First-principles data

- GeAsSe [Pnna, no. 52]: r2SCAN+rVV10 lattice thermal conductivity along the a axis at 300 K from the Boltzmann transport equation with r2SCAN 4.77 W/m·K, lattice thermal conductivity along the b axis at 300 K (BTE, r2SCAN) 5.24 W/m·K, κL,c(300 K) from DFT (r2SCAN) + phonon BTE 0.79 W/m·K, phonon mean free path at 50% cumulative lattice thermal conductivity at 300 K (BTE, r2SCAN) 46.9 nm, average LTC at 300 K excluding isotope scattering, from r2SCAN Boltzmann transport calculations 3.72 W/m·K, 4ph scattering rate Γ_4ph normalised by the total rate for heat-carrying modes at 300 K (BTE with r2SCAN force constants) 10.7 %
- Na3VOS3 [Pnma, no. 62]: r2SCAN+rVV10 lattice thermal conductivity along the a axis at 300 K from the Boltzmann transport equation with r2SCAN 2.00 W/m·K, lattice thermal conductivity along the b axis at 300 K (BTE, r2SCAN) 1.74 W/m·K, κL,c(300 K) from DFT (r2SCAN) + phonon BTE 1.12 W/m·K, phonon mean free path at 50% cumulative lattice thermal conductivity at 300 K (BTE, r2SCAN) 17.2 nm, average LTC at 300 K excluding isotope scattering, from r2SCAN Boltzmann transport calculations 1.63 W/m·K, 4ph scattering rate Γ_4ph normalised by the total rate for heat-carrying modes at 300 K (BTE with r2SCAN force constants) 16.5 %
- zinc-blende BePo [F-43m]: r2SCAN lattice thermal conductivity along the a axis at 300 K from the Boltzmann transport equation with r2SCAN 48.78 W/m·K, lattice thermal conductivity along the b axis at 300 K (BTE, r2SCAN) 48.78 W/m·K, κL,c(300 K) from DFT (r2SCAN) + phonon BTE 48.78 W/m·K, phonon mean free path at 50% cumulative lattice thermal conductivity at 300 K (BTE, r2SCAN) 151.6 nm, average LTC at 300 K excluding isotope scattering, from r2SCAN Boltzmann transport calculations 48.78 W/m·K, 4ph scattering rate Γ_4ph normalised by the total rate for heat-carrying modes at 300 K (BTE with r2SCAN force constants) 12.0 %
- ScInTe3 [Cmc21]: r2SCAN+rVV10 lattice thermal conductivity along the a axis at 300 K from the Boltzmann transport equation with r2SCAN 4.10 W/m·K, lattice thermal conductivity along the b axis at 300 K (BTE, r2SCAN) 0.64 W/m·K, phonon mean free path at 50% cumulative lattice thermal conductivity at 300 K (BTE, r2SCAN) 52.8 nm, 4ph scattering rate Γ_4ph normalised by the total rate for heat-carrying modes at 300 K (BTE with r2SCAN force constants) 11.2 %, lattice thermal conductivity along the most conductive direction at 300 K (BTE, r2SCAN) 4.10 W/m·K
- Ag2MgSiTeS3 [Cm, no. 8]: r2SCAN lattice thermal conductivity along the a axis at 300 K from the Boltzmann transport equation with r2SCAN 0.63 W/m·K, lattice thermal conductivity along the b axis at 300 K (BTE, r2SCAN) 1.13 W/m·K, κL,c(300 K) from DFT (r2SCAN) + phonon BTE 0.56 W/m·K, phonon mean free path at 50% cumulative lattice thermal conductivity at 300 K (BTE, r2SCAN) 3.7 nm, average LTC at 300 K excluding isotope scattering, from r2SCAN Boltzmann transport calculations 0.77 W/m·K, four-phonon contribution to the total scattering rate of heat-carrying phonons at 300 K (r2SCAN) 31.9 %
- Sr3CaHf4O12 [Pm, no. 6]: r2SCAN lattice thermal conductivity along the a axis at 300 K from the Boltzmann transport equation with r2SCAN 4.01 W/m·K, lattice thermal conductivity along the b axis at 300 K (BTE, r2SCAN) 3.83 W/m·K, κL,c(300 K) from DFT (r2SCAN) + phonon BTE 3.81 W/m·K, phonon mean free path at 50% cumulative lattice thermal conductivity at 300 K (BTE, r2SCAN) 28.1 nm, average LTC at 300 K excluding isotope scattering, from r2SCAN Boltzmann transport calculations 3.89 W/m·K, 4ph scattering rate Γ_4ph normalised by the total rate for heat-carrying modes at 300 K (BTE with r2SCAN force constants) 9.6 %
- defect chalcopyrite cadmium gallium telluride [I-4, no. 82]: r2SCAN lattice thermal conductivity along the a axis at 300 K from the Boltzmann transport equation with r2SCAN 3.38 W/m·K, lattice thermal conductivity along the b axis at 300 K (BTE, r2SCAN) 3.38 W/m·K, κL,c(300 K) from DFT (r2SCAN) + phonon BTE 4.04 W/m·K, phonon mean free path at 50% cumulative lattice thermal conductivity at 300 K (BTE, r2SCAN) 92.2 nm, average LTC at 300 K excluding isotope scattering, from r2SCAN Boltzmann transport calculations 3.66 W/m·K, 4ph scattering rate Γ_4ph normalised by the total rate for heat-carrying modes at 300 K (BTE with r2SCAN force constants) 9.7 %
- MgZn2Te3 [Imm2, no. 44]: r2SCAN+rVV10 lattice thermal conductivity along the a axis at 300 K from the Boltzmann transport equation with r2SCAN 14.48 W/m·K, lattice thermal conductivity along the b axis at 300 K (BTE, r2SCAN) 12.80 W/m·K, κL,c(300 K) from DFT (r2SCAN) + phonon BTE 12.91 W/m·K, phonon mean free path at 50% cumulative lattice thermal conductivity at 300 K (BTE, r2SCAN) 389.1 nm, average LTC at 300 K excluding isotope scattering, from r2SCAN Boltzmann transport calculations 13.83 W/m·K, 4ph scattering rate Γ_4ph normalised by the total rate for heat-carrying modes at 300 K (BTE with r2SCAN force constants) 20.4 %
- rosiaite-type calcium metaantimonate: r2SCAN lattice thermal conductivity along the a axis at 300 K from the Boltzmann transport equation with r2SCAN 16.60 W/m·K, lattice thermal conductivity along the b axis at 300 K (BTE, r2SCAN) 16.60 W/m·K, κL,c(300 K) from DFT (r2SCAN) + phonon BTE 6.11 W/m·K, phonon mean free path at 50% cumulative lattice thermal conductivity at 300 K (BTE, r2SCAN) 44.9 nm, average LTC at 300 K excluding isotope scattering, from r2SCAN Boltzmann transport calculations 13.26 W/m·K, 4ph scattering rate Γ_4ph normalised by the total rate for heat-carrying modes at 300 K (BTE with r2SCAN force constants) 4.3 %
- K2MgTe2 [Ibam, no. 72]: r2SCAN+rVV10 lattice thermal conductivity along the a axis at 300 K from the Boltzmann transport equation with r2SCAN 0.84 W/m·K, lattice thermal conductivity along the b axis at 300 K (BTE, r2SCAN) 0.57 W/m·K, κL,c(300 K) from DFT (r2SCAN) + phonon BTE 1.35 W/m·K, phonon mean free path at 50% cumulative lattice thermal conductivity at 300 K (BTE, r2SCAN) 14.5 nm, average LTC at 300 K excluding isotope scattering, from r2SCAN Boltzmann transport calculations 0.94 W/m·K, 4ph scattering rate Γ_4ph normalised by the total rate for heat-carrying modes at 300 K (BTE with r2SCAN force constants) 15.6 %
- AgCuCdSiS4 [I-4]: r2SCAN lattice thermal conductivity along the a axis at 300 K from the Boltzmann transport equation with r2SCAN 1.78 W/m·K, lattice thermal conductivity along the b axis at 300 K (BTE, r2SCAN) 1.78 W/m·K, κL,c(300 K) from DFT (r2SCAN) + phonon BTE 1.28 W/m·K, phonon mean free path at 50% cumulative lattice thermal conductivity at 300 K (BTE, r2SCAN) 55.7 nm, average LTC at 300 K excluding isotope scattering, from r2SCAN Boltzmann transport calculations 1.63 W/m·K, 4ph scattering rate Γ_4ph normalised by the total rate for heat-carrying modes at 300 K (BTE with r2SCAN force constants) 22.8 %
- ZnSbO2Cl [P2_1/m, no. 11]: r2SCAN+rVV10 lattice thermal conductivity along the a axis at 300 K from the Boltzmann transport equation with r2SCAN 1.31 W/m·K, lattice thermal conductivity along the b axis at 300 K (BTE, r2SCAN) 4.28 W/m·K, κL,c(300 K) from DFT (r2SCAN) + phonon BTE 4.47 W/m·K, phonon mean free path at 50% cumulative lattice thermal conductivity at 300 K (BTE, r2SCAN) 27.8 nm, average LTC at 300 K excluding isotope scattering, from r2SCAN Boltzmann transport calculations 3.32 W/m·K, 4ph scattering rate Γ_4ph normalised by the total rate for heat-carrying modes at 300 K (BTE with r2SCAN force constants) 9.2 %
- LaSiBO5 stillwellite [P3_1, no. 144]: r2SCAN lattice thermal conductivity along the a axis at 300 K from the Boltzmann transport equation with r2SCAN 3.07 W/m·K, lattice thermal conductivity along the b axis at 300 K (BTE, r2SCAN) 3.07 W/m·K, κL,c(300 K) from DFT (r2SCAN) + phonon BTE 5.30 W/m·K, phonon mean free path at 50% cumulative lattice thermal conductivity at 300 K (BTE, r2SCAN) 31.6 nm, average LTC at 300 K excluding isotope scattering, from r2SCAN Boltzmann transport calculations 3.84 W/m·K, 4ph scattering rate Γ_4ph normalised by the total rate for heat-carrying modes at 300 K (BTE with r2SCAN force constants) 6.6 %
- chalcopyrite magnesium germanium arsenide: r2SCAN lattice thermal conductivity along the a axis at 300 K from the Boltzmann transport equation with r2SCAN 15.24 W/m·K, lattice thermal conductivity along the b axis at 300 K (BTE, r2SCAN) 15.24 W/m·K, κL,c(300 K) from DFT (r2SCAN) + phonon BTE 17.08 W/m·K, phonon mean free path at 50% cumulative lattice thermal conductivity at 300 K (BTE, r2SCAN) 169.4 nm, average LTC at 300 K excluding isotope scattering, from r2SCAN Boltzmann transport calculations 16.21 W/m·K, 4ph scattering rate Γ_4ph normalised by the total rate for heat-carrying modes at 300 K (BTE with r2SCAN force constants) 9.6 %
- ordered CdTe0.25Se0.75 [P-43m, no. 215]: r2SCAN+rVV10 lattice thermal conductivity along the a axis at 300 K from the Boltzmann transport equation with r2SCAN 3.86 W/m·K, lattice thermal conductivity along the b axis at 300 K (BTE, r2SCAN) 3.86 W/m·K, κL,c(300 K) from DFT (r2SCAN) + phonon BTE 3.86 W/m·K, phonon mean free path at 50% cumulative lattice thermal conductivity at 300 K (BTE, r2SCAN) 80.4 nm, average LTC at 300 K excluding isotope scattering, from r2SCAN Boltzmann transport calculations 3.90 W/m·K, 4ph scattering rate Γ_4ph normalised by the total rate for heat-carrying modes at 300 K (BTE with r2SCAN force constants) 32.2 %
- In3AsSe6 [P-1, no. 2]: r2SCAN+rVV10 lattice thermal conductivity along the a axis at 300 K from the Boltzmann transport equation with r2SCAN 1.33 W/m·K, lattice thermal conductivity along the b axis at 300 K (BTE, r2SCAN) 0.87 W/m·K, κL,c(300 K) from DFT (r2SCAN) + phonon BTE 0.63 W/m·K, phonon mean free path at 50% cumulative lattice thermal conductivity at 300 K (BTE, r2SCAN) 11.3 nm, average LTC at 300 K excluding isotope scattering, from r2SCAN Boltzmann transport calculations 0.91 W/m·K, 4ph scattering rate Γ_4ph normalised by the total rate for heat-carrying modes at 300 K (BTE with r2SCAN force constants) 9.3 %